Task: estimate the HSE06-D3(BJ)//r2SCAN+rVV10 result for the reaction O-Fe(C5H5)* + H2S → O-Fe(SH)* + CpH (co-reactant's ligand exchange; following O-H* + FeCp2 → O-Fe(C5H5)* + CpH; the grafted Fe is bonded to one O and one OH of the surface) on hydroxylated (101) surface of α-cristobalite SiO2, 4.9 OH nm⁻², all single silanols (1.63 nm² surface cell) (remark: not checked against measurements).
Answer: E_ads of the unreacted molecule (negative = bound) -0.56 eV, energy of reaction between isolated reactants and isolated products 0.03 eV, ΔE_rxn from the separated reactants to the separated products, at the most favourable site found -0.11 eV, ΔE_rxn from the separated reactants to the adsorbed products, prior to desorption -0.75 eV and product desorption energy 0.79 eV

Q: What does RPBE//r2SCAN+rVV10 give for the etch step (*Si)(*SiF)SiF2 + H2O(g) → (*Si)SiF2(OH) + *SiHF (H2O breaking the Si-Si chain bond; once the site has reacted with 1 F2) on F-Si(110) surface with each top Si atom singly terminated (1.25 nm² surface cell) (remark: not checked against measurements)?
A: The adsorption energy ΔE_ads of the unreacted species (more negative = more strongly bound) is -0.04 eV, the reaction energy from separated reactants to product is 0.17 eV and the ΔEr for the best of the sites examined (separated reactants to product) is 0.03 eV.

Q: What does HSE06-D3(BJ)//r2SCAN+rVV10 with a ωB97M-V cluster correction give for the etch step (*Ge)Si(OH)3 + HF(g) → *GeH + SiF(OH)3(g) (HF breaking the last Si-Ge back bond) on Ge(111), with one H on each top Ge atom (1.25 nm² cell) (remark: not checked against measurements)?
A: The adsorption energy ΔE_ads of the unreacted species (more negative = more strongly bound) is -0.48 eV, the E(separated products) − E(separated reactants) is -1.08 eV, the ΔE (separated reactants → adsorbed products) is -1.37 eV and the desorption energy of the gas-phase product is 0.29 eV.